| formula | case | theory | remark | result |
|---|---|---|---|---|
| glassy In2O3 | In atom (bonded to 5 O at 2.08 to 2.18 Å), undefected host, quenched structure no. 2 | HSE06 on r²SCAN geometries | such values missed their lab check, which had only other elements; a learned potential made the glass | quadrupole coupling C_Q of ¹¹⁵In 281 MHz |
| glassy InGaZnO4 | In atom (bonded to 4 O; to 5 O without the defect; 2.75 Å from the defect) at an O vacancy (charge +2; the missing O was bonded to 2 In, 1 Ga and 1 Zn; nearest metals Zn at 2.5 Å, In at 2.5 Å, Ga at 2.7 Å, In at 2.8 Å and Zn at 3.1 Å) | r²SCAN | such values missed their lab check, which had only other elements; a learned potential made the glass | quadrupole coupling C_Q of ¹¹⁵In -133 MHz; field-gradient asymmetry η 0.63 |
| amorphous In-Zn oxide (In:Zn = 5:1) | In atom (bonded to 6 O at 2.09 to 2.34 Å), defect-free, quenched sample 1 | r²SCAN | such values missed their lab check, which had only other elements; a learned potential made the glass | quadrupole coupling C_Q of ¹¹⁵In -158 MHz; field-gradient asymmetry η 0.32 |
| In-Ga-Zn oxide (amorphous, 3:2:1 metal atomic ratio) | In atom (bonded to 5 O; 3.16 Å from the defect) at interstitial H (charge +1; as a hydroxyl; nearest metals Ga at 2.4 Å, In at 2.6 Å, Zn at 2.6 Å, Ga at 2.8 Å and In at 3.1 Å) | r²SCAN | such values missed their lab check, which had only other elements; a learned potential made the glass | quadrupole coupling C_Q of ¹¹⁵In 118 MHz; field-gradient asymmetry η 0.72 |
| In-Ga-Zn oxide (amorphous, 2:2:1 metal atomic ratio) | In atom (bonded to 5 O; 2.63 Å from the defect) at interstitial H (charge -1; as a hydroxyl; nearest metals In at 2.6 Å, In at 2.6 Å, In at 2.8 Å, Zn at 3.1 Å and In at 3.2 Å) | HSE06 on r²SCAN geometries | such values missed their lab check, which had only other elements; a learned potential made the glass; metals trap two of the electrons, and in HSE06 such forms are almost never as stable as charge +1; includes a lasting rearrangement of the glass | quadrupole coupling C_Q of ¹¹⁵In -156 MHz |
| amorphous In-Ga-Zn oxide (In:Ga:Zn = 4:2:3) | In atom (bonded to 4 O; 3.91 Å from the defect) at interstitial H (charge -1; as a hydroxyl; nearest metals Zn at 2.4 Å, Zn at 2.6 Å, Ga at 2.7 Å, In at 2.8 Å and In at 2.8 Å) | LAK on r²SCAN geometries | such values missed their lab check, which had only other elements; a learned potential made the glass; metals trap two of the electrons, and in HSE06 such forms are almost never as stable as charge +1 | quadrupole coupling C_Q of ¹¹⁵In -298 MHz |
| In-Ga-Zn oxide (amorphous, 10:1:1 metal atomic ratio) | In atom (with a share of the trapped electrons; neighbours O at 2.18, 2.22, 2.24, 2.30 and 2.63 Å; nearest metal In at 3.15 Å; 1.86 Å from the defect) at an O vacancy (charge 0; the missing O was bonded to 2 In and 1 Zn; nearest metals In at 1.7 Å, In at 1.9 Å, Zn at 2.1 Å, In at 3.4 Å and In at 3.5 Å) | r²SCAN | such values missed their lab check, which had only other elements; a learned potential made the glass; it may ionize in a larger cell | quadrupole coupling C_Q of ¹¹⁵In -97 MHz; field-gradient asymmetry η 0.74 |
| amorphous In-Ga-Zn oxide (In:Ga:Zn = 2:1:3) | In atom (bonded to 6 O; 3.92 Å from the defect) at interstitial H (charge -1; as H on metal; nearest metals Zn at 1.6 Å, Zn at 1.9 Å, Zn at 2.1 Å, Zn at 2.3 Å and Zn at 3.0 Å) | HSE06 on r²SCAN geometries | such values missed their lab check, which had only other elements; a learned potential made the glass; usually not the lowest form at this charge | quadrupole coupling C_Q of ¹¹⁵In -135 MHz |
| In-Ga-Zn oxide (amorphous, 3:1:2 metal atomic ratio) | In atom (bonded to 5 O; 2.86 Å from the defect) at interstitial H (charge +1; as a hydroxyl; nearest metals In at 2.4 Å, In at 2.6 Å, In at 2.8 Å, In at 2.9 Å and In at 3.4 Å) | HSE06 on r²SCAN geometries | such values missed their lab check, which had only other elements; a learned potential made the glass; the sign means little, as η is near 1 | quadrupole coupling C_Q of ¹¹⁵In 126 MHz |
| In-Ga-Zn oxide (amorphous, 2:1:1 metal atomic ratio) | In atom (bonded to 6 O; to 5 O without the defect; 2.57 Å from the defect) at interstitial H (charge +1; as a hydroxyl; nearest metals Zn at 2.4 Å, In at 2.6 Å, Zn at 2.6 Å, Ga at 2.7 Å and In at 2.8 Å) | r²SCAN | such values missed their lab check, which had only other elements; a learned potential made the glass; includes a lasting rearrangement of the glass; the sign means little, as η is near 1 | quadrupole coupling C_Q of ¹¹⁵In 150 MHz; field-gradient asymmetry η 0.94 |
| In-Ga-Zn oxide (amorphous, 2:1:2 metal atomic ratio) | In atom (bonded to 5 O; to 6 O without the defect; 2.29 Å from the defect) at an O vacancy (charge +2; the missing O was bonded to 3 In and 1 Zn; nearest metals In at 2.1 Å, Zn at 2.1 Å, In at 2.3 Å, In at 2.7 Å and In at 3.3 Å) | r²SCAN | such values missed their lab check, which had only other elements; a learned potential made the glass; the sign means little, as η is near 1 | quadrupole coupling C_Q of ¹¹⁵In 123 MHz; field-gradient asymmetry η 1 |
| amorphous In-Ga-Zn oxide (In:Ga:Zn = 4:1:1) | In atom (bonded to 6 O; 3.98 Å from the defect) at an O vacancy (charge +2; the missing O was bonded to 3 In and 1 Zn; nearest metals In at 2.3 Å, In at 2.4 Å, In at 2.4 Å, Zn at 2.7 Å and Ga at 3.6 Å) | HSE06 on r²SCAN geometries | such values missed their lab check, which had only other elements; a learned potential made the glass; includes a lasting rearrangement of the glass | quadrupole coupling C_Q of ¹¹⁵In -226 MHz |